Computed values

With PBEsol on rescaled r2SCAN geometries, we obtain for the v_{Sc}^0 defect in cubic Al3Sc (scandium trialuminide) (Pm-3m) (removed Sc referred to the pure element) (remark: not checked against measurements) an energy of formation of 2.5 eV.
With r2SCAN+rVV10, we obtain for a 2-atom Ti cluster on TiN(111), with a full layer of NH in the places of the next N (lowest form found, including any reaction with the surface) (remark: this method missed its lab check; it reacts with the surface, and a lower structure may well be missing; an idealized termination) a per-atom dissociation energy of the supported cluster into isolated adatoms of 0.82 eV, an energy per atom relative to the bulk metal of -0.64 eV and an average energy per atom needed to remove all atoms of the cluster from the surface to vacuum as free atoms of 5.52 eV.
Calculations on an In atom (neighbours O at 2.03, 2.16, 2.16, 2.16 and 2.20 Å; nearest metal In at 2.98 Å; 2.66 Å from the defect) at an O vacancy (charge +1; the missing O was bonded to 3 In; nearest metals In at 1.9 Å, In at 2.1 Å, In at 2.7 Å, Zn at 3.2 Å and In at 3.6 Å) in amorphous In-Ga-Zn-O (In:Ga:Zn = 3:1:1) with LAK on r2SCAN geometries (remark: not checked against measurements; a learned potential made the glass; the isotropic part lacks core polarization; this form is never the stable one in HSE06) yield an A_iso(¹¹⁵In) of -21.7 MHz, a smallest-magnitude eigenvalue of the In-115 hyperfine matrix of -20.7 MHz, a second-strongest principal hyperfine coupling to the indium-115 nucleus of -21.7 MHz and a ¹¹⁵In A-tensor principal value (largest by absolute value) of -22.6 MHz.
Calculations on c-[C(CH2CH3)(O)CCCHCH]* + O* → c-[C(CH2CH3)(O)CCCCH]* + OH* on Ru(10-15) with optB88-vdW//rev-vdW-DF2 (remark: the same calculation in rev-vdW-DF2 missed its lab check) yield a transition-state energy relative to the separately adsorbed reactants of 1.90 eV.
Calculations on interstitial Si in 2H-MoS2 (P63/mmc) with r2SCAN+rVV10 with HSE06 band edges (remark: a lower state may be missing) yield a (+1/+2) charge transition level above the VBM of 0.83 eV and a (+1/+2) charge transition level below the CBM of 0.65 eV.
With r2SCAN+rVV10//rev-vdW-DF2, we obtain for MoI4 on Si-terminated h-MoSi2(10-11) (remark: the same calculation in rev-vdW-DF2 missed its lab check; the surface itself rearranges) an E_ad (negative = bound) of -3.66 eV and a formation energy referenced to solid Mo and gas-phase HI and H2 of -5.01 eV.
Calculations on the surface reaction Ir(cyclo[C(CHCH3)CHCHCHCH])(cod)(ads) → Ir(cod)(ads) + cyclo[C(CHCH3)CHCHCHCH](ads) on Ir(111) (cod: 1,5-cyclooctadiene) with optB88-vdW//rev-vdW-DF2 (remark: this method puts whole depositions too far uphill) yield a reaction energy relative to isolated adsorbed species, without coadsorbate interactions of -0.50 eV.
Calculations on interstitial H (charge +1; 1.5 Å into the amorphous SiO2 from the SiO2/HfO2 interface nearest the channel's lower face; nearest its centre are H at 0.0 Å, O at 1.0 Å and Si at 2.2 Å) in a stack of HfO2/SiO2 (IL)/Si(110) with PBEsol on HSE06 geometries (remark: atoms' shifts narrowly missed their lab check; one small model of the interface) yield a defect-induced initial-state O 1s CLS of a single atom at 3.6 Å from the centre of the defect of 0.79 eV, a defect-induced initial-state O 1s CLS of a single atom at 3.7 Å from the centre of the defect of 0.37 eV and a defect-induced initial-state O 1s CLS of a single atom at 3.9 Å from the centre of the defect of 0.62 eV.
With a collision-limit estimate on PBE0-D3(BJ), we obtain for the gas-phase reaction Sc(NiPr2)3 → Sc(NiPr2)2 + NiPr2 (remark: not checked against measurements) a common logarithm of an upper bound on the high-pressure-limit rate constant in s⁻¹ at 200 °C of -18.2, a common logarithm of an upper bound on the high-pressure-limit rate constant in s⁻¹ at 300 °C of -11.3 and a common logarithm of an upper bound on the high-pressure-limit rate constant in s⁻¹ at 400 °C of -6.4.
With RPBE, we obtain for Al(111) surface alloy with 25 at.% Si in the outermost layer (remark: the added element's arrangement is assumed) an E_vac − E_F of 4.0 eV.
With HISS, we obtain for nitrogen on the oxygen site with added hydrogen near the interface of a-HfO2 on a-InGaZn4O7 (0.5 Å into the amorphous InGaZn4O7 from interface 1) (remark: one site in one model; the passivant doesn't stay bonded at the defect; its depth differs with its charge; not checked against measurements) a hydrogen binding energy (positive when bound, relative to the free atom) for a charge-conserving reaction at q = +1 of 4.02 eV.
Calculations on solute Mo atoms in hexagonal WC (tungsten monocarbide) (P-6m2) (rich limits set by the pure elements or spontaneous vacancies, ignoring other compounds) with optB86b-vdW on r2SCAN geometries (remark: not checked against measurements) yield an equilibrium interstitial diffusion activation energy Q in the W-rich limit, measured from its lowest-energy site of 13.12 eV and an equilibrium interstitial diffusion activation energy Q in the C-rich limit, measured from its lowest-energy site of 13.61 eV.